Simulation summary

formula & space group & system & method & work function Φ [eV] \\
\hline
ScTiNi$_{2}$Sn$_{2}$(10$\bar{1}$1) surface & R3m & top layer half a layer of Ni, then Sn & r²SCAN & 4.14 \\